Simulation summary

Crystal, Space group, System, Method, Remark, Result, observed
trigonal zinc silicate (Zn2SiO4), P-3m1, -, SOGGA, -, elastic tensor component C13 99.58 GPa; elastic tensor component C33 332.4 GPa; elastic tensor component C44 52.45 GPa; polycrystalline Poisson's ratio ν (Hill average) 0.375; polycrystalline longitudinal elastic wave velocity vl 6.205 km/s; shear sound speed (polycrystalline) 2.774 km/s, -
monoclinic PdPt2TeS5, Cm, -, vdW-DF-cx, -, computed energy band gap 0.00 eV, -
tetragonal Ba2Al7Sn, P-4m2, -, AM05, -, enthalpy of formation -0.25 eV per atom, -
orthorhombic MgZn3TeS2Se, Amm2, -, DFT (LDA), -, enthalpy of formation -0.78 eV per atom, -
orthorhombic Sn2GeSi7, Imm2, -, PET-OMat-S (machine-learned potential), -, G_VRH 42.64 GPa; polycrystalline Young's modulus (Hill) 106.3 GPa; polycrystalline Poisson's ratio ν (Hill average) 0.246; empirically predicted hardness HV 6.439 GPa; polycrystalline longitudinal elastic wave velocity vl 5.936 km/s; shear sound speed (polycrystalline) 3.445 km/s, -
monoclinic barium pyrophosphate (Ba2P2O7), C2/m, at the lattice parameters of Sr2P2O7, DFT-HSE06, -, computed lowest direct band-gap energy E_dir 6.747 eV, -
monoclinic BaAgBiSeS2, Pm, -, DFT-r2SCAN, -, effective mass of electrons 0.37 mₑ, -
L10 MnPd, -, uniaxial [110] strain of -1.5%, TM, -, D(E) averaged from about 0.4 eV below to about 0.4 eV above EF 0.525 states/eV per atom; maximum atom-resolved spin moment 3.883 Bohr magnetons; strain-induced change in total energy 1.896 meV per atom; uniaxial stress (tension positive) -2.865 GPa, "unstrained MnPd (CuAuI type, P4/mmm): ordered moment 4.4 μB (for Mn, 298 K, neutron diffraction)"
tetragonal magnesium indium sulfide (MgIn2S4), P-42m, -, PBEsol+D3(BJ), -, computed lowest direct band-gap energy E_dir 1.738 eV, -
ZnAl2SnN4, Pm, -, PET-MAD-S 1.6+D3(BJ) (machine-learned potential), -, atomic volume 11.8 A^3/atom, -
monoclinic InGa6P4Sb3, Cm, -, DFT-r2SCAN, -, enthalpy of formation -0.32 eV per atom, -
tetragonal Ca3SnSe4, P4/mmm, at a pressure of 2 GPa, HISS, -, computed energy band gap 0.66 eV, -
SnGe3SeTe3, Pm, -1% biaxial strain in the (001) plane, rVV10, -, atomic volume 29.4 A^3/atom, -
monoclinic Cu2ZrSe3, C2/m, -, DFT-PBEsol, -, G_VRH 23.76 GPa; polycrystalline Young's modulus (Hill) 62.17 GPa; polycrystalline Poisson's ratio ν (Hill average) 0.308; polycrystalline longitudinal elastic wave velocity vl 3.719 km/s; shear sound speed (polycrystalline) 1.958 km/s, -
tetragonal CaLa3Fe4C4, I4mm, -, HSEsol, -, D(E) averaged from about 0.4 eV below to about 0.4 eV above EF 0.486 states/eV per atom; mixing energy relative to CaFeC and LaFeC in the P4/nmm structure 7.449 meV per atom, -
orthorhombic Ti6Nb3Ni2Pd, Cmmm, -, WC, -, computed energy band gap 0.00 eV, -
In5GaAs6, P-4m2, -, DFT-r2SCAN, -, lowest ω_opt(Γ) (< 0 if imaginary) 40.43 1/cm; lattice thermal conductivity perpendicular to the c axis at 300 K 17.45 W/m-K, -
orthorhombic In3Ga3NPSb4, Pmm2, -, DFT-HSE06, -, atomic volume 26.6 A^3/atom, -
Y2CrN, R-3m, +1.5% biaxial strain in the (0001) plane, HSE12s, -, net spin moment 0.83 μB/atom, -
copper molybdate-III, -, "(010) biaxial strain, ε = -4.5%", DFT-HSE06, not the ground state, maximum atom-resolved spin moment 0.767 Bohr magnetons; strain-induced change in total energy 29.56 meV per atom; avg. in-plane stress (+ = tension) -9.734 GPa, -
trigonal RbMgSbI6, P312, -, DFT-PBEsol, -, lowest ω_opt(Γ) (< 0 if imaginary) 21.23 1/cm; average high-frequency dielectric constant 4.372; orientationally averaged refractive index in the long-wavelength limit 2.091; linear birefringence (e-ray index minus o-ray index) -0.319, -
monoclinic Sn2Hg2STe2Se, Pm, -, DFT-r2SCAN, -, D(E) averaged from about 0.2 eV below to about 0.2 eV above EF 0.306 states/eV per atom, -
scheelite-type BaMoO4, I41/a, -, DFT-PBEsol, -, average high-frequency dielectric constant 3.667; orientationally averaged refractive index in the long-wavelength limit 1.915; linear birefringence (e-ray index minus o-ray index) -0.005, -
orthorhombic Ca4AlGa3O10, Fmm2, -, MACE-MPA-0 (machine-learned potential), -, atomic volume 12.6 A^3/atom, -
monoclinic CuAgB2S2Se2, C2, -, DFT-r2SCAN, -, a-axis lattice constant 7.574 Å; lattice parameter b 9.157 Å; c 5.225 Å; crystallographic density Dx 5.211 g/cm3; mean nearest-neighbor separation 2.100 Å; conventional unit-cell parameter β 133.1 deg, -
cubic NaBaAs, F-43m, -, DFT-PBEsol, doubtful, average high-frequency dielectric constant 6.918; orientationally averaged refractive index in the long-wavelength limit 2.630, -
CaLaRuCu, Amm2, -, vdW-DF-C09, without LO-TO splitting, ω_max(Γ) 211 1/cm, -
Cd3PbSn2Se4Te2, C2, -, DFT-r2SCAN, -, highest zone-center phonon frequency of the computed cell 149.5 1/cm, -
CdAlSbSe, R3m, -, DFT-PBEsol, -, computed energy band gap 0.40 eV, -
HfPb2GeO8, Cmm2, on the lattice of HfSn2GeO8, DFT-HSE06, -, computed energy band gap 2.57 eV, -
tetragonal manganese thiogallate (MnGa2S4), I-4, "+3% (001) biaxial strain, out-of-plane dimension fixed", MGGAC, -, net spin moment 0.71 μB/atom, -
BeZnTe2, P-4m2, -0.75% uniaxial strain along [001], DFT-r2SCAN, -, a-axis lattice constant 4.163 Å; c 5.882 Å; crystallographic density Dx 5.369 g/cm3; mean nearest-neighbor separation 2.516 Å; smallest first-neighbour distance of tellurium 2.482 Å; distance from Te to its farthest first-shell neighbor 2.619 Å, -